Task: estimate the optPBE-vdW result for V₃MnGa₂C₂ [P3̄m1] (P3̄m1-type order, 17% pairs of dissimilar atoms).
Answer: magnetization M 0.33 μB/atom

Task: estimate the PBEsol result for Mg₃HgZnS₅ [R3m] (lattice parameters set to Cd₃HgZnS₅ values).
Answer: calculated minimum direct energy gap 1.040 eV

Task: estimate the LDA result for CdTe₂O₅ [C2/c].
Answer: effective mass of electrons 0.38 m0

Q: What does LDA give for ScInAl₂O₆ [Cm]?
A: The calculated E_g is 3.23 eV.

Q: What does r2SCAN give for Al7N5As2 [R3m]?
A: The N(E) within ~0.4 eV of E_F is 0.170 states/eV per atom.

Q: What does MACE-MPA-0+D3(BJ) (machine-learned potential) give for LaSeH [P6̄m2]?
A: The elastic stiffness constant C44 is 58.10 GPa, the Poisson's ratio (Voigt–Reuss–Hill average) is 0.228, the v_L (polycrystal) is 4.944 km s⁻¹, the polycrystalline transverse sound velocity is 2.937 km s⁻¹ and the elastic Debye temperature θ_D is 362.2 K.

Task: estimate the TASK result for Ni₄SiGe [Pmn2₁].
Answer: calculated E_g 0.00 eV

Q: What does r2SCAN give for Ni₄ZnGaN₂ [P6̄m2]?
A: The bulk modulus is 170 GPa.

Task: estimate the MACE-MPA-0 (machine-learned potential) result for MoFe3 [Cmcm].
Answer: volume 12.6 Å³/atom

Task: estimate the PBEsol result for Y₈P₄TeSe₃ [Imm2].
Answer: volume 23.4 Å³/atom

Q: What does HSEsol give for C₁₈H₈B₂N₄O₄ [P1̄] (P = 1 GPa)?
A: The calculated E_g is 0.99 eV.

Task: estimate the HSE06 result for Cs₃NbO₄ [Imm2] (under biaxial strain of +1.5% in the (001) plane).
Answer: calculated minimum direct energy gap 4.745 eV, strain energy 1.193 meV atom⁻¹ and average in-plane stress (σ_xx + σ_yy)/2 (tensile > 0) 0.575 GPa